DFT results

Bi₂Cl₈Mn in C2/m by r2SCAN+U+rVV10 => mean electron effective mass 0.91 m_e
C₂H₄Cl₂ in Pnma by r2SCAN+rVV10 => mean electron effective mass 2.70 m_e
BLiO₅U in P2₁/c by DFT (r2SCAN) => mean electron effective mass 24.00 m_e
ordered RbYTe₀.₅Se₁.₅ in P3m1 by r2SCAN+rVV10 => mean electron effective mass 0.56 m_e